{"compound": "biaxially strained H-covered Si(001)-(2×1), ε = +3.0%", "system": "reaction PH3(g) + H* → PH2* + H2(g) (exchange with a surface group; the two bonds swap partners) at a surface Si atom, surface cell area 2.51 nm²", "method": "transition-state theory on rev-vdW-DF2//r²SCAN+rVV10", "remark": "not checked against measurements", "log10 of the rate in s⁻¹ per unoccupied site for gas-phase reactant at 1 Torr crossing the barrier at 400 °C": -10.7, "log10 of the rate in s⁻¹ per unoccupied site for gas-phase reactant at 1 Torr crossing the barrier at 600 °C": -7.5, "log10 of the rate in s⁻¹ per unoccupied site for gas-phase reactant at 1 Torr crossing the barrier at 800 °C": -5.4, "log10 of the rate in s⁻¹ per unoccupied site for gas-phase reactant at 1 Torr crossing the barrier at 1000 °C": -4.0, "base-10 logarithm of the rate constant (s⁻¹) at 400 °C, with the adsorbed state as the initial state": -2.8}